{"formula": "ZrYF₇", "sg": "P2₁, #4", "xc": "r²SCAN", "formation energy per atom [eV per atom]": -4.22}
{"formula": "Co₆Mn₃Ge₂Si", "sg": "P3̄m1, #164", "xc": "r²SCAN", "formation energy per atom [eV per atom]": -0.34}
{"formula": "NbSiAs", "sg": "P4/nmm, #129", "xc": "r2SCAN+rVV10", "formation energy per atom [eV per atom]": -0.67}
{"formula": "WTaCo₂Te₂", "sg": "R3m, #160", "xc": "r2SCAN+rVV10", "formation energy per atom [eV per atom]": -0.06}
{"formula": "Mo₃O₈", "sg": "Cmmm, #65", "xc": "r²SCAN", "formation energy per atom [eV per atom]": -2.08}
{"formula": "Os₇U₄Ge₆", "sg": "Im3̄m, #229", "xc": "PBE", "formation energy per atom [eV per atom]": -0.34}
{"formula": "TlHgLa", "sg": "P6₃mc, #186", "xc": "PBE", "formation energy per atom [eV per atom]": -0.46}
{"formula": "Y2Au2Zn", "sg": "Immm", "xc": "r²SCAN", "formation energy per atom [eV per atom]": -0.72}